First-principles data

formula & space group & case & functional & remark & result & expt. \\
\hline
tetragonal Ga$_2$BiSb & I$\bar{4}$2d, no. 122 & - & r2SCAN+rVV10 & - & density 6.52 g/cm³; energy above competing phases 6 meV/atom; cohesive energy 2.95 eV/atom; states at Fermi level 0.00 per eV per atom & - \\
K2BaTa2O7 & I4/mmm & (001) surface & r²SCAN & - & ionization energy 4.2 eV & - \\
(010)-oriented orthorhombic MgZn$_3$O$_4$ surface & Pmc2$_1$, no. 26 & - & r²SCAN & - & adsorption energy of whole H2 in r2SCAN -0.15 eV & - \\
orthorhombic ReP$_3$ & Pnma, no. 62 & - & HSE & - & calculated band gap 0.6 eV & - \\
orthorhombic PZT 40/60 (Pb$_5$Zr$_2$Ti$_3$O$_{15}$) & Pmm2, no. 25 & - & a fit to the RPA's screening (on r2SCAN's bands) & - & inverse range of the screening 1.37 Å⁻¹ & - \\
trigonal Ti$_3$GaAl$_2$ & P$\bar{3}$m1, no. 164 & - & r²SCAN & - & largest atomic moment 0.60 μB; magnetisation 0.09 T; size of the spin polarisation at Fermi level 3 % & - \\
Cu2HgSnSe3S & Cm & - & r2SCAN+rVV10 & - & volume 23 Å³/atom & - \\
MgCd7O8 & P3m1 & - & the study of doping limits (r2SCAN, against HSE06's band edges) & - & n-type doping limit below the conduction-band bottom -2.09 eV; p-type doping limit above the valence-band top 0.45 eV & - \\
Ta4Ru & I4/m & (310) surface & r2SCAN+rVV10 & - & surface energy 3.0 J/m2 & - \\
Fe31Pd32Sb & I4/mmm & - & r²SCAN & - & bulk modulus 175 GPa & - \\
orthorhombic gallium phosphate (GaPO$_4$) & C222$_1$, no. 20 & - & r²SCAN & - & formation energy -2.3 eV/atom & GaPO4 (trigonal, P3121): formation enthalpy -1413 kJ/mol \\
monoclinic K$_2$Sc$_3$Te$_6$ & C2/m, no. 12 & - & r2SCAN+rVV10 & - & net magnetic moment 0.0 μB/atom & - \\
(11$\bar{2}$2)-oriented hexagonal Zr$_5$Sn$_3$C surface & P6$_3$/mcm, no. 193 & - & r²SCAN & - & work function 3.7 eV & - \\
orthorhombic NaGe$_2$N$_3$ & Cmc2$_1$, no. 36 & start: r²SCAN & GW (G0W0 from r2SCAN) & - & calculated band gap 4.4 eV & - \\
trigonal BaAg$_2$S$_2$ & P$\bar{3}$m1, no. 164 & - & HSE & - & calculated band gap 2.0 eV & - \\
rhombohedral magnesium hafnate (MgHfO$_3$) & R3c, no. 161 & (11$\bar{2}$0)-oriented surface & band alignment (HSE06, as a correction to r2SCAN+rVV10) & about 0.4 eV more on a face of like energy & barrier for electrons from rutile TiO2 by HSE06 at the most stable face 3.53 eV & - \\
(001)-oriented orthorhombic Ta$_4$Nb$_8$O$_{28}$BrF$_3$ surface & Cmmm, no. 65 & - & r²SCAN & - & surface energy 0.8 J/m2 & - \\
tetragonal PdCu$_4$ & P4$_2$/m, no. 84 & - & r²SCAN & - & density 9.80 g/cm³; energy above competing phases 14 meV/atom; cohesive energy 4.00 eV/atom; states at Fermi level 0.30 per eV per atom & - \\
(100)-oriented triclinic Fe$_3$Al$_3$Si$_2$ surface & P$\bar{1}$, no. 2 & - & r²SCAN & - & surface energy 1.8 J/m2 & - \\
tetragonal ScMn$_2$B$_2$ & I4/mmm, no. 139 & - & r²SCAN & - & largest atomic moment 2.47 μB; magnetisation 0.00 T; size of the spin polarisation at Fermi level 0.00 %; lead of parallel spins over the best other order -186 meV per magnetic atom & - \\
TiTe3 & P21/m & (10-2) surface & optB86b-vdW & - & work function 4.8 eV & - \\
orthorhombic Mg$_3$PdCu & Cmcm, no. 63 & - & r²SCAN & - & formation energy -0.3 eV/atom & - \\
BaGa2Se4 & Cccm & - & r²SCAN & - & bulk modulus 30 GPa & - \\
VCrIr2 & P4/mmm & (101) surface & r²SCAN & - & surface energy 2.8 J/m2 & - \\